DFT results

crystal  symmetry  system  functional  remark  result
ScSbSe2Te  -  S_Te center (next to 3 Sb) in a sheet, 1 in 6  PBEsol  -  energy of substitution -0.3 eV
WMoS2Te2  Pm, No. 6  sheet, 3 layers  HSE06  doubtful  VBM depth below vacuum 5.3 eV